Calculated properties

[DFT-r2SCAN] monoclinic HfO2 (space group P21/c), Si on Hf's site next to W on Hf's site, in its lowest form at each charge (remark: its two charges lie on unlike sites or axes; not checked against measurements): ε(0/1+) − Ev = 3.17 eV, pressure coefficient of the (+1/0) transition level relative to the valence band maximum = 12 meV/GPa, rate of change with pressure of EC − ET for the (+1/0) level = -7 meV/GPa
[HSE06 + a hydrogenic model with r2SCAN's band mass] cubic cadmium sulfide (space group F-43m), substitutional bromine impurity at the sulfur site (BrS) (remark: this method missed its lab check): ε(0/1+) − Ev = 2.08 eV, Ec − ε(0/1+) = 0.03 eV [experimental value: CdS (P63mc): defect level below the conduction band = 0.03 eV (for Br, donor, on S site), defect level below the conduction band = 32.5 meV, or 0.0325 eV (for Br, donor)]
[HISS] AlAs (aluminum arsenide), vacant aluminum site (VAl), net magnetization 3 μB (q = 0), 2 μB (q = -1) (remark: the spin is unsure; this method missed its lab check): ε(1-/0) − Ev = 0.94 eV, Ec − ε(1-/0) = 1.43 eV
[DFT-HSE06] GaAl7N8 (space group Cm), substitutional carbon impurity at the aluminum site (CAl), alloy with ordered site occupancy, 4b crystallographic site with 4 adjacent nitrogen atoms, 1.89 Å away on average (remark: a charge may not be stable; the host's gap may be too narrow; this method missed its lab check): ε(3-/1-) − Ev = 5.03 eV, Ec − ε(3-/1-) = 0.19 eV
[PBEsol on r2SCAN geometries] one additional Sb atom in an sp²-bonded amorphous BN network, mean of per-cell minimum-energy sites (remark: not checked against measurements; the glass is a bond-switching model; the guest binds to a flaw of the glass in some cells): ε(1+/2+) − Ev = 0.03 eV, ε(0/1+) − Ev = 0.57 eV
[DD-RSH-CAM] cubic lanthanum oxide (space group Ia-3), substitutional lead impurity at the lanthanum site (PbLa), Wyckoff 8a site, 6-fold coordinated by O, mean neighbour distance 2.45 Å (remark: spin-orbit coupling matters here, and is left out; r2SCAN misplaces the host's 4f levels; a charge may not be stable; the host's gap may be too wide; this method missed its lab check): ε(2-/1-) − Ev = 5.41 eV, Ec − ε(2-/1-) = 0.81 eV, ε(3-/2-) − Ev = 5.48 eV, Ec − ε(3-/2-) = 0.74 eV
[DFT-HSE06] AlN (aluminum nitride), beryllium-hafnium pair (BeAl–HfAl), lowest formation energy configuration for each q (remark: not checked against measurements): ε(1-/0) − Ev = 5.35 eV, pressure coefficient of the (0/-1) transition level relative to the valence band maximum = 12 meV/GPa, rate of change with pressure of EC − ET for the (0/-1) level = 32 meV/GPa
[DFT-HSE06] adjacent substitutional niobium (on the molybdenum site) and phosphorus (on the sulfur site) in free-standing monolayer 2H-MoS2 (remark: such values missed their lab check): ε(1-/0) − Ev = 0.72 eV, Ec − ε(1-/0) = 1.50 eV, (0/-1) transition level referenced to vacuum = -5.66 eV, ε(2-/1-) − Ev = 1.87 eV, Ec − ε(2-/1-) = 0.35 eV, (-1/-2) transition level referenced to vacuum = -4.50 eV